Calculated properties

Formula  Case  Theory  Remark  Result
hydroxylated wurtzite ZnO(0001), with 5.6 bridging OH per nm²  surface Zn atom (bonded to 3 O; 1.4 Å below the adsorbate-free surface's top heavy atom) beside reacted SiH3(NiPr2) (split into C6H16NSi (on O) and H (on Zn)), coverage 0.92 per nm²  HSE06 ΔSCF on r2SCAN+rVV10 geometries  its lab check passed, but had no case like this; the slab has an unscreened polarization field; the slab's own field lowers the top's lines by roughly 0.2 eV against the substrate's; its calibration, in a metal, may not carry over; other products may be lower  Zn 2p3/2 binding energy (referenced to the vacuum level of the adsorbate-free surface, calibrated to one measured line) 1025.02 eV
β-Si3N4(10-10) with 4.5 NH2 and 4.5 NH per nm²  Zn atom (bonded to 2 C, and to N of the surface) of intact adsorbed ZnEt2, coverage 0.76 per nm²  HSE06 ΔSCF on r2SCAN+rVV10 geometries  its lab check passed, but had no case like this; its calibration, in a metal, may not carry over  Zn 2p3/2 binding energy (referenced to the vacuum level of the adsorbate-free surface, calibrated to one measured line) 1025.65 eV
bare TiN(100)  Zn atom (in C2H5Zn; bonded to C, and to 2 Ti of the surface) of the adsorbed product of the step ZnEt2 → ZnEt* + Et*, coverage 0.86 per nm²  RPBE ΔSCF on r2SCAN+rVV10 geometries  its lab check passed, but had no case like this; its calibration, in a metal, may not carry over; the product may have lower forms  Zn 2p3/2 core-level binding energy relative to E$_{F}$ (calibrated against one experimental peak) 1021.37 eV